DFT results

## Ta-Pd-Cu compound TaPd6Cu5 [Cmmm]
DFT (PBEsol) results
bulk modulus B: 194 GPa

## AgZnPS4 [I-4]
DFT (PBEsol) results
bulk modulus B: 41 GPa

## Sc-Zr-Ag compound Sc6Zr2Ag [P-62m]
DFT (PBEsol) results
bulk modulus B: 72 GPa

## Y2Pt6P [C2/m]
PET-MAD-S 1.6 (machine-learned potential) results
bulk modulus B: 164 GPa

## cadmium mercury zinc telluride (Cd3HgZn2Te6) [P3m1]
DFT (PBEsol) results
bulk modulus B: 44 GPa

## Cs2Cu2Cd2SeS3 [Cm]
r2SCAN meta-GGA results
bulk modulus B: 22 GPa

## In2Al2AsSb3 [P3m1]
MACE-MPA-0 (machine-learned potential) results
bulk modulus B: 47 GPa

## Ca2MgCo2 [C2/m]
r2SCAN meta-GGA results
remark: doubtful: it relaxed to a cell whose proportions differ from the given one's by over 8%
bulk modulus B: 46 GPa

## lanthanum silver copper germanide (LaAgCuGe2) [I-4m2]
SevenNet-0 (machine-learned potential) results
bulk modulus B: 84 GPa

## Cs2HfBr2Cl3I [Fmm2]
PET-OMat-S+D3(BJ) (machine-learned potential) results
bulk modulus B: 11 GPa

## Pt-In compound Pt8In [I4/mmm]
DFT (PBEsol) results
bulk modulus B: 260 GPa

## Nb-Co-Bi compound Nb3CoBi [P21/m]
DFT (PBEsol) results
bulk modulus B: 146 GPa

## WTi2Si2C5 [R3m]
PET-OMat-S (machine-learned potential) results
bulk modulus B: 183 GPa

## silver copper indium sulfide (AgCuIn2S4) [I-42m]
PET-OMat-S (machine-learned potential) results
bulk modulus B: 59 GPa

## Ti3SiGe5 [C2]
PET-MAD-S 1.6 (machine-learned potential) results
bulk modulus B: 109 GPa

## Ag2HgSiS4 [I-42m]
DFT (PBEsol) results
bulk modulus B: 68 GPa

## Co-Ni-Cu compound CoNi3Cu6 [C2]
EAM (force field) results
bulk modulus B: 131 GPa

## Ba-Pt-Zn compound Ba2Pt3Zn6 [P-62m]
PET-MAD-S 1.6 (machine-learned potential) results
bulk modulus B: 57 GPa

## strontium calcium indium nitride (SrCaInN) [Cmcm]
DFT (PBEsol) results
bulk modulus B: 42 GPa

## Ba4Mg4Pb3Ge [I4mm]
DFT (PBEsol) results
bulk modulus B: 32 GPa

## manganese tungsten iron boride (MnW3Fe2B4) [Amm2]
SevenNet-l3i5 (machine-learned potential) results
bulk modulus B: 316 GPa

## Ti-Co-Cu compound Ti2Co5Cu [I4/mmm]
MACE-MPA-0 (machine-learned potential) results
bulk modulus B: 201 GPa

## In3Ga3STe5 [Cm]
PET-OMat-S+D3(BJ) (machine-learned potential) results
bulk modulus B: 23 GPa

## potassium lead tin arsenide (K2PbSnAs2) [P3m1]
BLYP results
bulk modulus B: 18 GPa